Calculated properties

amorphous In-Zn oxide (In:Zn = 1:2), O atom (neighbours Zn at 1.91 Å (which has 4 O), Zn at 2.00 Å (5 O), In at 2.11 Å (6 O), Zn at 2.40 Å (5 O)), defect-free, quenched sample 3, 1 eV broadening, energy scale calibrated to ZnO's measured peak; r²SCAN with a full core hole (remark: such values missed their lab check; a learned potential made the glass); oxygen K-edge XAS onset (0.25 Mb cross-section threshold) 531.88 eV; center of gravity of the O K-edge absorption from 528 to 548 eV 538.31 eV; O K-edge NEXAFS peak position (1st of 2) 534.2 eV; O K-edge absorption peak energy (2nd of 2 peaks) 539.6 eV
intergranular diffusion of P along the Σ5 (001) twist grain boundary of fcc Rh; r²SCAN (remark: this method missed its lab check); Q along [310] (formation + migration) 1.12 eV; minimum activation energy over directions, referenced to bulk diffusion -0.95 eV; activation energy in the easiest direction minus the bulk value, plus the segregation energy -2.22 eV
Ga–O bond cleavage in Ga(OH)2(H2O)-OGa(OH)2(H2O) (a cluster model of Ga2O3) by H3PO4 in aqueous solution, 3 additional explicit waters, etchant concentration 1 mol/L, via initial coordination of the entering group to the metal; ωB97M-V/SMD//B3LYP-D4 (remark: this method missed its lab check; includes the metal's uptake of water; the metal may hold too few waters; forms with a further bridge, which can be much lower, were left out); Gibbs free energy of association of the separated reactants into the reactant complex at 25 °C -33.7 kJ/mol; Gibbs free energy of the first transition state (Ga-O bond formation) relative to the separated reactants at 25 °C -17.4 kJ/mol; intermediate free energy referenced to the free reactants (bond not yet broken, entering group other than water bonded to the metal, 25 °C) -48.8 kJ/mol; G_rel(TS2) at 25 °C (Ga–O bond rupture, isolated reactants = 0) -20.3 kJ/mol; Gibbs energy ΔG of the post-reactive complex relative to the reactants at infinite separation (25 °C) -42.7 kJ/mol
dimer-reconstructed Si(100)-(2×1) surface with each dimer atom capped by one Cl, etch step (*Si)2(*SiCl)SiCl + Cl(g) → (*Si)(*SiCl)SiCl2 + *Si• (Cl• breaking the Si-Si back bond; biaxially strained by -2%), in-plane supercell area: 1.14 nm2; rev-vdW-DF2//r²SCAN+rVV10 (remark: not checked against measurements; its electronic state is in doubt; without the halogen atom's spin-orbit coupling); ΔE_rxn (separated reactants → product) -1.41 eV
non-crystalline Ga-Zn oxide of metal composition Ga:Zn = 1:1, Zn atom (bonded to 3 O at 1.86 to 2.09 Å), defect-free quenched configuration #6; HSE06 on r²SCAN geometries (remark: such values missed their lab check; a learned potential made the glass); ⁶⁷Zn quadrupole coupling constant (C_Q) 47.1 MHz
sandwich of non-crystalline HfO2 between TaN(001) slabs (oxygen content raised by 4.8 atoms per nm²), Hf atom (bonded to 6 O at 2.06 to 2.36 Å and 1 N at 2.51 Å; 2.6 Å from the defect's centre; 2.9 Å into the amorphous HfO2 from the electrode's outer plane) at H on O's site (1.9 Å into the amorphous HfO2 from the electrode's outer plane) in a stack; PBEsol ΔSCF on r²SCAN geometries (remark: atoms' shifts narrowly missed their lab check; one small model of the interface; the stack has a lower, rebuilt form; includes a wider rearrangement of the stack; atoms move off their sites; the frozen core made Hf's shifts 21% too large in test molecules); EB(Hf 4f, with defect) − EB(Hf 4f, same atom without defect) 0.15 eV; Hf 4f core-level shift in the initial-state approximation, with respect to the same atom in the absence of the defect 0.21 eV; screening part of the defect-induced Hf 4f core-level shift (same atom, with vs. without the defect) -0.06 eV
rutile germanium oxide (space group P42/mnm), Si-Ga pair (Si_Ge–Ga_Ge), charge +1, spin 1, about Cs symmetry, nucleus: O with 2 Ge at 1.86 to 1.87 Å and 1 Ga at 1.93 Å, 2.7 Å from the atom with the most spin, mean of 2 alike; r²SCAN on HSE06 geometries (remark: in a test radical the isotropic part was over 25% off the all-electron value); Fermi contact hyperfine coupling a_iso of ¹⁷O -1.43 MHz; anisotropic ¹⁷O hyperfine coupling constant b (A∥ = a + 2b) -2.91 MHz
zinc telluride, Bi replacing Te (Bi_Te), atoms exchanged with reservoirs of the pure elements; HSE (remark: not checked against measurements); formation energy with the Fermi level at midgap 1.81 eV; favoured charge state with the Fermi energy at the middle of the band gap -1 e; defect formation energy at the valence band maximum (q = +1) 2.27 eV; defect formation energy at the valence band maximum (q = 0) 2.41 eV; defect formation energy at the valence band maximum (q = -1) 2.97 eV
O vacancy near the amorphous SiO2/β-Ga2O3(010) interface, 1.5 Å from interface 1 in a-SiO2, coordinated by 2 Si; r²SCAN (remark: one site in one model; includes a wider rearrangement of the stack; the same calculation in HSE06 missed its lab check); thermodynamic transition level ε(+2/0) relative to the β-Ga2O3 VBM 1.05 eV
one adsorbed Ni atom on a (111)-oriented Al substrate compressed by 1.5% along both in-plane directions; transition-state theory on RPBE with r²SCAN+rVV10's prefactor (remark: not checked against measurements; only a scale, as the barrier is under 3 kT); hopping rate per path in the easiest direction at 25 °C 4e+11 s⁻¹; hopping rate per path in the easiest direction at 100 °C 5.9e+11 s⁻¹; hopping rate per path in the easiest direction at 250 °C 9.2e+11 s⁻¹; hopping rate per path in the easiest direction at 400 °C 1.2e+12 s⁻¹
non-crystalline In-Zn oxide of metal composition In:Zn = 2:1, O atom (bonded to 3 In and 1 Zn; 3.48 Å from the defect) at an O vacancy (charge 0; the missing O was bonded to 3 In; nearest metals In at 1.6 Å, In at 2.0 Å, In at 2.4 Å, Zn at 3.1 Å and In at 3.5 Å); r²SCAN (remark: such values missed their lab check; a learned potential made the glass); NQCC C_Q for ¹⁷O 2.87 MHz; ηQ 0.34
(2×2)-O_hcp/Ru(0001) at θ_O = 0.25, Si atom (bonded to 3 O and C) of intact adsorbed Si(nPr)(OMe)3, areal coverage of 0.57 per square nanometer; RPBE ΔSCF on r²SCAN+rVV10 geometries (remark: its lab check passed, but had no case like this); Si 2p3/2 BE (vs. EF, one-point calibration to experiment) 102.18 eV